DFT results

Q: What does r2SCAN+rVV10 give for H2 bound to hydroxylated α-Al2O3(0001), areal density of bridging OH 15.3/nm² (adsorbed as the whole molecule, 0.73 per square nanometre)?
A: The closest nonbonded contact between adsorbate H and surface O is 2.49 angstrom and the maximum change in H–H bond length upon adsorption is 0.006 angstrom.

Q: What does r2SCAN-D4//ωB97X-D3(BJ) give for gaseous Ga(tBu)3 (name: tris(tert-butyl)gallium) (remark: not checked against measurements)?
A: The adiabatic ionization energy is 6.92 eV, the adiabatic electron affinity EA_ad is 0.46 eV and the anion vertical electron detachment energy (VEDE) is 1.06 eV.

Task: estimate the PBE0-D3(BJ)//ωB97X-D3(BJ) result for the gas-phase ion-pair formation e⁻ + CH2OMe → OCH3⁺ (rearranged) + CH2⁻ + e⁻ (parent molecule: methoxymethyl radical) (remark: not checked against measurements).
Answer: thermochemical threshold Eth(0 K) 10.89 eV

Q: What does RPBE//rev-vdW-DF2 give for C2H5 adsorbed on Al-terminated theta-CuAl2(001) (remark: the same calculation in rev-vdW-DF2 missed its lab check)?
A: The formation energy relative to CH4(g) and H2(g) is 1.36 eV.

Task: estimate the r2SCAN-D4//ωB97X-D3(BJ) result for the gas-phase dissociative electron attachment e⁻ + SnMe3(iPr) → SnMe2(iPr)⁻ + CH3 (remark: not checked against measurements).
Answer: thermochemical threshold Eth(0 K) 1.08 eV

Q: What does r2SCAN meta-GGA give for a free-standing 3.04 nm thick (110) film of NiAl (Pm-3m) (15 atomic layers, 300 K, current along [1-10]) (remark: not checked against measurements)?
A: The ballistic electrical conductance per unit width with a rigid -0.2 eV shift of the Fermi level is 34.6 G₀/nm, the ballistic electrical conductance per unit width with a rigid -0.1 eV shift of the Fermi level is 35.3 G₀/nm, the ballistic electrical conductance per unit width with a rigid +0.1 eV shift of the Fermi level is 34.5 G₀/nm and the ballistic electrical conductance per unit width with a rigid +0.2 eV shift of the Fermi level is 35.2 G₀/nm.

Task: estimate the optB88-vdW//r2SCAN+rVV10 result for the reaction Mo(PhEt)2 → C16H19Mo* + H* (by C-H scission; Mo(PhEt)2 = bis(ethylbenzene)molybdenum) at a full inhibitor layer of bis(dimethylamino)dimethylsilane (bound by SiMe2(NMe2)2 → SiC6H17N2* + ½ H2; 2.0 per nm²), less one molecule per cell, on clean Mo(110) surface (cell footprint 1.54 nm²) (remark: not checked against measurements; a spectator ligand has slipped on or left its metal).
Answer: ΔE‡ (from the adsorbed state) 0.04 eV

Task: estimate the rev-vdW-DF2 result for the reaction Ti(CH3CH(CH3)O)* → Ti* + CH3CH(CH3)O* on Al-terminated Al3Ti(110) (remark: the program warned about an electronic state).
Answer: Ti-O bond length in the transition state (breaking bond) 2.79 angstrom, ν_imag of the transition state (magnitude, slab frozen) 91 cm⁻¹, q_ads(TS), net Bader charge -0.40 e and ZPE difference between transition state and initial state -0.03 eV

Task: estimate the r2SCAN with semicore states result for a Zn atom (bonded to 4 O at 1.93 to 2.18 Å) in amorphous InGaZnO4 (quenched, defect-free, sample ID 1) (remark: such values missed their lab check; a learned potential made the glass).
Answer: ⁶⁷Zn quadrupole coupling C_Q (eQV_zz/h) 24.6 MHz

Q: What does HSE06 hybrid DFT give for N substituting for Te in free-standing monolayer 2H-WTe2 (remark: such sites, shapes and spins missed their lab check)?
A: The total spin magnetization for charge state -1 is 0.0 μ_B, the shortest N–W bond length, charge state -1 is 1.99 angstrom and the q_Bader(N), charge state -1 is -1.36 e.

Task: estimate the a collision-limit estimate on ωB97M-V//PBE0-D3(BJ) result for the gas-phase reaction InHBr2 → InHBr + Br (remark: not checked against measurements).
Answer: log10 of the upper limit to the high-pressure-limit rate constant (s⁻¹) at 200 °C -19.3, log10 of the upper limit to the high-pressure-limit rate constant (s⁻¹) at 300 °C -13.0 and log10 of the upper limit to the high-pressure-limit rate constant (s⁻¹) at 400 °C -8.6

Task: estimate the HSE06-D3//r2SCAN+rVV10 result for SiMe2(NMe2)2 adsorbed on α-quartz SiO2(0001) with 9.7 geminal silanols per nm² (adsorbed as the whole molecule, 0.70 per square nanometre) (remark: the same calculation in r2SCAN+rVV10 missed its lab check).
Answer: energy of adsorption, negative when adsorption is favorable -0.76 eV

Task: estimate the LAK on r2SCAN geometries result for a Zn atom (bonded to 4 O; 3.38 Å from the defect) at an O vacancy (charge 0; the missing O was bonded to 1 Ga and 2 Zn; nearest metals Ga at 1.5 Å, Zn at 1.7 Å, Zn at 1.7 Å, Zn at 3.4 Å and Zn at 3.4 Å) in amorphous mixed oxide of indium, gallium and zinc in the atomic proportions 1:1:4 (remark: such values missed their lab check; a learned potential made the glass; the sign means little, as η is near 1).
Answer: ⁶⁷Zn quadrupole coupling C_Q (eQV_zz/h) 16.2 MHz

Q: What does r2SCAN+rVV10 give for the reaction Hf(MeCp)2Me(OMe) → Hf(MeCp)2Me* + OMe* (Hf(MeCp)2Me(OMe) = methoxo(methyl)bis(methylcyclopentadienyl)hafnium) on bare TiN(100) (1.16 nm² cell) (remark: this method missed its lab check on barriers)?
A: The ΔE‡ (from the adsorbed state) is 0.99 eV and the transition-state energy relative to the separated reactants is -0.42 eV.

Task: estimate the r2SCAN on r2SCAN+rVV10 geometries result for one CH4 molecule in porous organosilicate glass (SiCOH) with a CH3:Si ratio of 2:3 (Si27C18O45H54 model) (remark: not checked against measurements; the glass is a bond-switching model; in some cells a lower path may be missing, or the top is approximate, as no saddle converged, or one of the path's saddles is unconfirmed, so the barrier may be too low, or the gas only turns or shifts at the saddle, or what the saddle joins is unconfirmed).
Answer: activation energy for permeation, from the gas phase to the top of the easiest path through the glass (median of 5 cells) 0.00 eV and median diffusion activation energy ED (5 cells, maximum along the most favourable pathway through the glass, measured from the most stable site) 0.08 eV

Q: What does r2SCAN on r2SCAN+rVV10 geometries give for one NO molecule in hydrogenated amorphous silicon nitride (SiN:H) with 20% H (modelled as Si44N62H26) (at one cell's lowest site, centred 2.05 Å from the nearest atom of the undisturbed glass, closest contact N to H 2.15 Å) (remark: not checked against measurements; the glass is a bond-switching model; the search can miss sites where the gas takes an electron or reacts)?
A: The dissolution energy (referenced to the free gas, negative if favorable) is 0.23 eV.